First-principles data

Crystal & Space group & Theory & Remark & Formation energy [eV/atom] \\
\hline
SnSi$_4$Ge$_4$C & No. 8 & DFT-r2SCAN & doubtful: it includes the strain energy of another functional's geometry & 0.2 \\